Calculated properties

Sr8IrRu3 in Pm-3m / GGA-PBEsol / v_t (polycrystal): 1.702 km s⁻¹ / Debye temperature from elastic wave velocities: 182.2 K
HfMoSe₂Te₂ in P-6m2, No. 187 / rVV10 / lowest optical phonon frequency at Γ (imaginary shown as negative): 18.10 1/cm
Rb3KH4 in Cmmm / LDA / Voigt–Reuss–Hill shear modulus: 9.12 GPa / polycrystalline Young's modulus (Hill): 23.52 GPa / Poisson's ratio (Voigt–Reuss–Hill average): 0.289 / longitudinal acoustic velocity (polycrystalline average): 3.332 km s⁻¹ / v_t (polycrystal): 1.814 km s⁻¹ / Debye temperature from elastic wave velocities: 213.6 K
Heusler Co2MnGa in Fm-3m / GGA-PBEsol / magnetization M: 1.02 Bohr magnetons per atom; vs experimental value: saturation moment per atom = 1.01 μB (cubic Heusler)
ordered Cd₀.₅Zn₀.₅In₂O₄ in F-43m, No. 216 / LDA (remark: doubtful: it includes the strain energy of another functional's geometry) / formation energy from the elements: -1.75 eV per atom
RuRh₂ in P-3m1, No. 164 / LDA / electronic DOS in a window of about ±0.2 eV centered on the Fermi energy: 1.040 states/eV per atom / mean Fermi velocity ⟨v_F⟩: 5.595 10⁵ m/s
Ag₂PbSiS₂Se₂ in Fmm2, No. 42 / GGA-PBEsol (remark: without LO-TO splitting) / highest-frequency Γ mode without LO–TO splitting: 494 1/cm
PbSc₂SnO₆ in R3, No. 146 / HSE / lowest optical phonon frequency at Γ (imaginary shown as negative): 80.52 1/cm
RbK2NaBr4 in P2/m, -1.5% biaxial strain in the (001) plane / r²SCAN / ε_s: 6.3
Sc2AlGaW2O12 in P-3 / N12 / m_h* (harmonic average over directions): 1.108 m_0
TaPt₅ in C2/m, No. 12, ε_biax = +3% in the (001) plane, all other strains zero / GGA-PBEsol / electronic DOS in a window of about ±0.2 eV centered on the Fermi energy: 0.725 states/eV per atom / energy relative to the unstrained structure: 49.30 meV per atom / mean in-plane stress σ_∥ (positive = tensile): 15.81 GPa
CSi₉ in I-4, No. 82 / GFN1-xTB (tight binding) (remark: doubtful) / m_e*: 0.42 m_0